First-principles data

According to DFT (PBEsol), Al2NP (R3m) (-1% uniaxial strain along [1-100]) has an average strain perpendicular to the loading direction of 0.265 %.